DFT results

formula; symmetry; method; result
Y₂CaC; #194; DFT (r2SCAN); "largest atomic moment 0.06 μB; magnetisation 0.05 T; size of the spin polarisation at Fermi level 50 %; lead of parallel spins over the best other order 15.3 meV per magnetic atom"
tetragonal double perovskite WCdSr₂O₆; -; PBE0; magnetic moment 0.00 μB per atom
RbKHgTe2; I-4m2; HSEsol; volume 37.1 Å³ per atom
IrFeSi; #189; DFT (r2SCAN); formation energy -0.43 eV per atom